Calculated properties

| formula | case | functional | remark | nearest-neighbor Co-O distance (charge state +2) [Å] | off-center displacement of Co (charge state +2) [Å] | nearest-neighbor Co-O distance (charge state +1) [Å] | off-center displacement of Co (charge state +1) [Å] | nearest-neighbor Co-O distance (charge state 0) [Å] | off-center displacement of Co (charge state 0) [Å] |
|---|---|---|---|---|---|---|---|---|---|
| zircon-type ZrSiO₄ | Co-on-Si substitution | r2SCAN meta-GGA | this charge state isn't settled | 1.66 | 0.00 | 1.69 | 0.00 | 1.75 | 0.00 |